DFT results

β1-Cu3Al in Fm-3m
functional: r2SCAN meta-GGA
RMS Fermi velocity v_F,rms: 12.46 10⁵ m/s
plasma energy along the a direction: 9.25 eV
b-axis plasma energy ħω_p: 9.25 eV
ħω_p,c: 9.25 eV

tetragonal ordered Hf0.5Ti0.5Al in I4/mmm
functional: r2SCAN meta-GGA
RMS Fermi velocity v_F,rms: 4.16 10⁵ m/s
plasma energy along the a direction: 4.19 eV
b-axis plasma energy ħω_p: 4.19 eV
ħω_p,c: 4.10 eV

Ti3Re2NiCu3 in I4mm
functional: r2SCAN meta-GGA
RMS Fermi velocity v_F,rms: 2.58 10⁵ m/s

Co4Ni5Al in Cmmm
functional: r2SCAN meta-GGA
RMS Fermi velocity v_F,rms: 3.79 10⁵ m/s
plasma energy along the a direction: 5.12 eV
b-axis plasma energy ħω_p: 4.20 eV
ħω_p,c: 4.98 eV